First-principles data

cubic Mn2RuAl intermetallic (space group F-43m); r2SCAN; bare conduction-electron plasma energy E_p 3.72 eV; lowest-energy plasmon 17.72 eV; α_s (opaque sample) 45 %; daylight transmittance of a 10 nm film 17 %; average interband ε₂ between 800 and 2500 nm 23
cubic NiCuZn2 intermetallic (space group Fm-3m); r2SCAN; Bader volume averaged over Ni sites 12.6 Å³; Bader volume averaged over Cu sites 12.1 Å³; Bader volume averaged over Zn sites 11.7 Å³
hexagonal HNpS (space group P-6m2); r2SCAN; E_above_hull 0.0 meV/atom; atomization energy per atom 4.79 eV/atom; density 9.01 g/cm^3; ΔE_f with SOC -1.519 eV/atom
Hf2ZrInB (space group P4/mmm); r2SCAN; B-site V_zz 0.00 ×10²¹ V/m²